First-principles data

At the DFT-r2SCAN level, Nb3HC2O (space group P-3m1, no. 164) shows a ΔEf of -0.98 eV atom⁻¹.
At the DFT-r2SCAN level, HoNi6Pt24Pb (space group Pm, no. 6) shows a ΔEf of -0.14 eV atom⁻¹.
At the r²SCAN+U+rVV10 level, Ni5Mo9O32 (space group P2) shows a ΔEf of -1.75 eV atom⁻¹.
According to DFT-r2SCAN, half-Heusler MnPdTe has a ΔEf of -0.47 eV atom⁻¹.
At the DFT-r2SCAN level, Zr3C2 (space group Fddd, no. 70) shows a ΔEf of -0.89 eV atom⁻¹.
At the DFT-r2SCAN level, CdSi12O24 (space group Cm, no. 8) shows a ΔEf of -2.90 eV atom⁻¹.
According to HSEsol, AgCu11Cd6Ge5PoTe24 (space group P1, no. 1) has a ΔEf of -0.24 eV atom⁻¹.
According to r²SCAN+U, Sr2TiVO6 (space group I4/mmm, no. 139) has a ΔEf of -3.20 eV atom⁻¹.